Computed values

[r²SCAN ΔSCF on HSE06 geometries] a-HfO2 on a-In3GaZn2O8, O atom (bonded to 3 Ga at 1.87 to 2.00 Å and 1 Zn at 2.29 Å; 2.5 Å from the defect's centre; 4.9 Å into the amorphous In3GaZn2O8 from the interface) at an O vacancy with added F (charge +1; 2.8 Å into the amorphous In3GaZn2O8 from the interface) in a stack (remark: atoms' shifts narrowly missed their lab check; one small model of the interface): core-level O 1s binding-energy shift (relative to the mean line inside the amorphous In3GaZn2O8 without the defect) = 1.27 eV
[harmonic transition-state theory on RPBE//rev-vdW-DF2] splitting of cyclo[CH2CH2CHCHCH] into cyclopentadiene and atomic hydrogen on rhodium (100) (all species adsorbed): log10 of the forward rate constant in s⁻¹ (200 °C) = 9.9, log10 of the forward rate constant in s⁻¹ (300 °C) = 10.4, log10 of the forward rate constant in s⁻¹ (400 °C) = 10.7, log10 of the backward rate constant in s⁻¹ (300 °C, per site at unit coverages) = 6.5
[optB86b-vdW] 6-layer MoS2 stack with AbA CaC AbA BcB CaC AbA stacking, site letters run upward through the stack, cations lowercase and anions uppercase (remark: not checked against measurements; this method probably binds layers somewhat too strongly): interlayer binding energy (per interface) = 25.23 meV/Å²
[r²SCAN on HSE06 geometries] GaN, Nb-on-Ga substitution (NbGa), charge +1, spin 1/2, about C1 symmetry, nucleus: Ga with 4 N at 1.93 to 1.97 Å, 3.18 Å from the atom with the most spin (remark: the isotropic part lacks core polarization; in a test radical the isotropic part was over 25% off the all-electron value): isotropic ⁶⁹Ga hyperfine coupling a = 129 MHz, axial ⁶⁹Ga hyperfine coupling b (A∥ = a + 2b) = 3.63 MHz
[BEEF-vdW on rev-vdW-DF2 geometries] bare NiAl(110) surface, ordered monolayer of the carboxylic acid C3H6O2 (R-COOH → RCOO* + ½ H2, R = ethyl), 3.46 molecules/nm², 2 per cell (remark: not checked against measurements): reaction energy per molecule (from the uncoated surface and the gas, negative if favourable) = -1.45 eV, work function of the uncoated surface = 4.91 eV
[PBEsol ΔSCF on r²SCAN+rVV10 geometries] (111) surface of iridium with 25% of its fcc hollows occupied by oxygen in a 2×2 superstructure, surface O atom (bonded to Ir, and to Ti of the adsorbate; 0.8 Å above the adsorbate-free surface's top heavy atom) beside intact adsorbed TiI4, surface coverage 0.98 nm⁻² (remark: its lab check passed, but had no case like this; at best metastable, as a reacted form is lower; a bond of the surface opens): core-level O 1s binding energy (from the Fermi level, calibrated to one measured line) = 529.71 eV
[r2SCAN] amorphous In-Ga-Zn oxide (In:Ga:Zn = 1:3:2), Ga atom (bonded to 4 O; 3.57 Å from the defect) at an O vacancy (charge 0; the missing O was bonded to 1 Ga and 3 Zn; nearest metals Zn at 1.2 Å, Ga at 1.4 Å, Zn at 3.0 Å, Zn at 3.2 Å and Ga at 3.2 Å) (remark: not checked against measurements; a learned potential made the glass; includes a lasting rearrangement of the glass; with the core hole its sign may differ): initial-state Ga 1s binding-energy shift (relative to its element's mean in the defect-free film) = 0.00 eV, initial-state Ga 1s binding-energy shift (relative to the same atom without the defect) = -0.12 eV
[HSE06 ΔSCF on r²SCAN geometries] quartz (SiO2) in P3221, no. 154, Hf–Li complex (Hf_Si–Li_i), charge +1, atom: Hf with 4 O at 1.90 to 1.97 Å, part of the defect (remark: such values missed their lab check, which had only other elements; the frozen core may make Hf's shifts 10 to 20% too large): core-level Hf 4f binding-energy shift (relative to Hf on Si's site at charge 0) = 1.32 eV
[HSE06//r²SCAN+rVV10] amorphous HfO2 with 6.7 OH per nm², after adsorbing 6.7 HCl per nm², reaction HCl(g) → HCl(surface, split or whole), 1.20 nm² cell (remark: not checked against measurements; a rebuilt layer, which a real surface needn't reach; one patch of a glass that a learned potential made): mean reaction energy (from 5.0 per nm² up to this coverage) = -0.36 eV
[r²SCAN+rVV10//rev-vdW-DF2] the reaction SiH3CH3* → SiH2CH3* + H* on Ru/Si-terminated CsCl-type RuSi(110) precovered with 2.1 tmm per nm², 0.97 nm² cell, tmm: trimethylenemethane (remark: not checked against measurements; it may split as it lands): reaction energy (each species adsorbed separately) = -0.16 eV
[r2SCAN] luzonite Ga0.75Al0.25As, Au-on-Ga substitution (AuGa), chemically ordered alloy (remark: the spin is unsure): unpaired electrons (charge -1) = 1, unpaired electrons (charge -2) = 0.0, local moment on the Au atom (charge -1, in its PAW sphere) = 0.18 μB
[HSE06] sapphire (Al2O3), C–Ca complex (CO–CaAl), lowest formation energy configuration for each q (remark: the supercell may bias an open shell's anisotropy; not checked against measurements): lowest principal value of the elastic dipole (positive if it expands the crystal) (charge -1, Fermi level at the valence band top) = 18.3 eV, middle principal value of the elastic dipole (positive if it expands the crystal) (charge -1, Fermi level at the valence band top) = 30.1 eV, highest principal value of the elastic dipole (positive if it expands the crystal) (charge -1, Fermi level at the valence band top) = 38.6 eV
[optB88-vdW//rev-vdW-DF2] dissociation of adsorbed HCHO into HCO* and H* on Al-terminated ZrAl3(110) (D0₂₃ structure) (remark: the same calculation in rev-vdW-DF2 missed its lab check): activation barrier from the adsorbed reactant = 1.15 eV, energy of the transition state relative to the gas-phase reactant = -0.78 eV
[r²SCAN ΔSCF] a-In-Ga-O (cation ratio In:Ga = 1:2), O atom (of those within 4 Å) whose 1s level changes most at an O vacancy (charge 0) (remark: not checked against measurements; a learned potential made the glass; some sites may ionize in a larger cell; some sites include a lasting rearrangement of the glass): core-level O 1s binding-energy shift (relative to its element's mean in the defect-free film, mean over 33 sites) = -0.13 eV, core-level O 1s binding-energy shift (relative to its element's mean in the defect-free film, lowest of 33 sites) = -1.09 eV, core-level O 1s binding-energy shift (relative to its element's mean in the defect-free film, highest of 33 sites) = 0.84 eV, scatter (1σ) of the core-level O 1s binding-energy shift (over 33 sites) = 0.48 eV, core-level O 1s binding-energy shift (relative to its element's mean in the defect-free film, mean over the 4 sites where it's bonded to 3 Ga) = 0.36 eV, core-level O 1s binding-energy shift (relative to its element's mean in the defect-free film, mean over the 9 sites where it's bonded to 2 In and 1 Ga) = -0.54 eV
[optB86b-vdW] bilayer of GaSe-type Ga2SSe (S-Ga-Ga-Se from the bottom) on GaSe in AbbA BccB stacking, stacking listed bottom to top, anions in uppercase, layers strained to a common in-plane lattice constant (remark: not checked against measurements): valence band maximum relative to the vacuum above = -5.568 eV, conduction band minimum relative to the vacuum above = -4.097 eV
[optB88-vdW//rev-vdW-DF2] dissociation of adsorbed SiCl2 into adsorbed SiCl and Cl on Mo/Si-terminated tetragonal MoSi2(110) (remark: not checked against measurements): reaction energy (each species adsorbed separately) = -0.32 eV
[r²SCAN on r²SCAN+rVV10 geometries] hydroxyl-terminated hexagonal La2O3(0001) with a surface OH density of 10.0 nm⁻², surface O atom (bonded to H and 3 La; 0.3 Å below the adsorbate-free surface's top heavy atom; one of 2 alike) beside reacted SiCl4 (split into Cl3Si (on O) and Cl (on La)), surface coverage 0.83 nm⁻² (remark: one of several forms of this termination; the surface is metastable, as it has a lower form; other products may be lower; a little less sure, as it converged slowly): Bader charge of O (with the core hole, counting its charge) = -0.81 e
[HSE06] 4H-SiC, Be–H complex (Be_Si–H_i), 4H polytype, charge 0, spin 1/2, on the quasi-cubic site of Si, about C1 symmetry, nucleus: C with 3 Si at 1.86 to 1.87 Å and 1 Be at 1.93 Å, with the most spin: isotropic ¹³C hyperfine coupling a = 29.7 MHz, axial ¹³C hyperfine coupling b (A∥ = a + 2b) = 29.1 MHz, net spin on the atom (in its Voronoi cell) = 0.290 electrons, net s spin on the atom (in its PAW sphere) = 0.010 electrons, net p spin on the atom (in its PAW sphere) = 0.165 electrons
[r²SCAN with half a core hole] non-crystalline In–Ga–Zn oxide with [In]:[Ga]:[Zn] = 2:1:3, O atom (neighbours Ga at 1.77 Å (which has 4 O), Zn at 1.88 Å (4 O), Zn at 1.97 Å (4 O)), defect-free, melt-quenched sample 2, broadened by 1 eV, energy scale aligned to the experimental peak of ZnO (remark: such values missed their lab check; a learned potential made the glass): onset of the O K-edge absorption (where the cross-section reaches 0.25 Mb) = 532.58 eV, centroid of the O K-edge absorption (over 528 to 548 eV) = 539.19 eV, peak energy of the O K-edge absorption (1st of 2 peaks) = 537.7 eV, peak energy of the O K-edge absorption (2nd of 2 peaks) = 542.2 eV
[r²SCAN+rVV10] hexafluoroacetylacetone (enol) adsorbed on β-Si3N4(0001) with 6.0 OH and 6.0 NH per nm², adsorbed without dissociation, 0.67/nm² (remark: the surface is metastable, as it has a lower form): shortest hydrogen bond (O-H···O, from the adsorbate's H to the acceptor) = 2.08 Å, largest change in O-H bond length on adsorption = -0.021 Å, largest change in C-F bond length on adsorption = 0.021 Å
[PBEsol] wurtzite AlN doped with Zr (6.25% of cation sites), charge-compensated by cation vacancies (2.08% of cation sites), (0001)-oriented film at -2% epitaxial strain, biaxial, one Al44Zr3N48 special quasirandom structure, uniform switching through the hexagonal layered (h-BN-type) phase (remark: not checked against measurements): switching barrier = 433.9 meV per formula unit, energy of the reversed state relative to the start, with the dopants left in place = 0.2 meV per formula unit, spontaneous polarization (half the charge switched along c) = 135.6 μC/cm²
[LAK on r²SCAN geometries] a-Ga-Zn-O (cation ratio Ga:Zn = 1:5), Zn atom (bonded to 4 O at 1.92 to 2.05 Å), defect-free, melt-quenched sample 3 (remark: such values missed their lab check; a learned potential made the glass): quadrupole coupling C_Q of ⁶⁷Zn = -18.9 MHz
[r²SCAN+rVV10] Ru(10-10) with 1.1 Cl per nm² on its terrace, etch step *RuCl3 + *Cl → RuCl4(g) (the Ru is an adatom, and takes Cl from the terrace), 0.92 nm² cell (remark: r2SCAN+rVV10's magnetism here may be an artefact): Bader charge of the reacting Cl atom at the transition state = -0.49 e
[RPBE on r²SCAN geometries] HfN in Fm-3m, no. 225, Pd diffusing by the vacancy mechanism, occupying the Hf lattice site, associated with a missing Hf atom (remark: not checked against measurements; activation energies built on it missed their lab check): migration barrier (in all three dimensions) = 2.87 eV, top of the highest hop in which the guest moves (above the lowest guest-vacancy pair) = 0.23 eV